First-principles data

4H-SiC in P63mc, Ir on Si's site, 4H polytype, hexagonal (h) Si site, charge +1, no free-carrier scattering, averaged over directions; r²SCAN + T-matrix and Boltzmann transport (remark: this method missed its lab check on dopants that give free carriers; the defect's scattering is probably a little low; rough, as it's largely extrapolated to long waves); lattice part of the thermal conductivity at 300 K with 1 × 10²¹ defects per cm³ 38.7 W/(m·K)